Computed values

With PET-MAD-S 1.6 (machine-learned potential), we obtain for a neutral As vacancy defect (site 2 of 4) in monoclinic Ga6NPAs4 (space group Cm) (36-site supercell, all Δμ = 0 relative to the elemental phases) an E_f of 2.57 eV.
With PBEsol, we obtain for a neutral Sb-on-As antisite (site 2 of 2) in In6P2As3Sb (space group P-4m2) (24-atom cell, from the pure elements) an E_f of 0.44 eV.
With PET-OMat-S (machine-learned potential), we obtain for neutral antisite Ta on the Nb sublattice (site 2 of 2) in trigonal VTaNbC3 (space group P3m1) (48-site supercell, all Δμ = 0 relative to the elemental phases) an E_f of -0.25 eV.
Calculations on a neutral Zn vacancy in Sn2ZnO3 (space group Pmn21) (24-atom cell, from the pure elements) with vdW-DF-C09 (remark: doubtful: it includes the strain energy of another functional's geometry) yield an E_f of 2.39 eV.